Within DFT (r2SCAN), Nb<sub>4</sub>VW<sub>3</sub> (Pmmn, No. 59) is found to have a mean Bader basin volume (Nb) of 16.1 Å³, a mean Bader basin volume (V) of 11.6 Å³ and a mean Bader basin volume (W) of 18.8 Å³. Within DFT (r2SCAN), Ta<sub>3</sub>Al<sub>5</sub> (Cmmm, No. 65) is found to have a volume of 16.2 Å³/atom. Within DFT (r2SCAN), NbPd<sub>6</sub>Sb (P4/mmm, No. 123) is found to have an interband ε2 (0.5 eV) of 36, an interband ε2 (0.75 eV) of 43, an interband ε2 (1 eV) of 54, an interband ε2 (1.25 eV) of 46, an interband ε2 (1.5 eV) of 34 and an interband ε2 (2 eV) of 30. Sc4CSe2 (Cmmm) was studied in DFT (r2SCAN), where its permittivity at 633 nm (ε1) equals 1.7 and its permittivity at 633 nm (ε2) equals 7.5.